Computed values

low-density amorphous InGaZnO4 (4.75 g/cm³), O atom (bonded to 2 In, 1 Ga and 1 Zn; 2.49 Å from the defect) at an O vacancy holding two H (charge +2; as one H on metal and a hydroxyl; the missing O was bonded to 2 In and 1 Ga; nearest metals Ga at 1.7 Å, In at 2.0 Å, In at 2.4 Å, Ga at 3.3 Å and Zn at 3.8 Å) by HSE06 on r²SCAN geometries (remark: such values missed their lab check; a learned potential made the glass) → quadrupole coupling C_Q of ¹⁷O 3.52 MHz